Simulation summary

Compound  Symmetry  Functional  Enthalpy of formation [eV/atom]
IrNiLaAs2  P4/nmm  DFT-r2SCAN  -0.9
CoYSi3  Cmmm  DFT-r2SCAN  -0.6
Pt2IrMg3  P4/mmm  DFT-r2SCAN  -0.7
Ba2Al3  Immm  DFT-r2SCAN  -0.2
TcNa3Br7  Cm  r²SCAN+rVV10  -1.2
MoTaSe4  P-6m2  r²SCAN+rVV10  -0.8
AgPtMg2  P4/mmm  DFT-r2SCAN  -0.6
Ba2CmO4  Pbam  DFT-r2SCAN  -3.0
Ag8SeCl6  R-3  DFT-r2SCAN  -0.5
CoZr3  I-42m  DFT-r2SCAN  -0.1
Zn6Pt5Rh  P2/m  DFT-r2SCAN  -0.6
BiSn3Ni12  P4/mmm  DFT-r2SCAN  0.0
Fe3VTi4  P4/mmm  DFT-r2SCAN  -0.2
Nb2BC  Cmcm  DFT-r2SCAN  -0.7
CrAlTe4  P2/m  r²SCAN+rVV10  -0.3
Pd25Ge9  P-3  DFT-r2SCAN  -0.4
Ru7Ca2B8  P42/m  DFT-r2SCAN  -0.5
C6H8GdNO9S  P-1  r²SCAN+rVV10  -1.1
monoclinic cerium orthotantalate  -  r²SCAN+U  -3.6
Bi4GeSe7  P-3m1  r²SCAN+rVV10  -0.4
ZnScY  I4mm  DFT-r2SCAN  -0.2
BaYAu2Ge2  P-3m1  DFT-r2SCAN  -0.8
Cs4TlAg3F12  Im-3m  DFT-r2SCAN  -2.2
Ba2Au3InGe4  P-4m2  DFT-r2SCAN  -0.5
CaMgPt4  F-43m  DFT-r2SCAN  -0.8
TiPt5Zn2  I4/mmm  DFT-r2SCAN  -0.7
Cr2Eu2FrF11  I4/mmm  r²SCAN+U  -3.5
C3H14AgClN6OS3  P-1  r²SCAN+rVV10  -0.4
Nb2HfGe  Cmcm  DFT-r2SCAN  -0.5
C8H18BrNO2SZn  P-1  r²SCAN+rVV10  -0.3
NpBa2S4  Pbam  r²SCAN+rVV10  -2.2
Ga2RhMg8  C2/m  DFT-r2SCAN  -0.2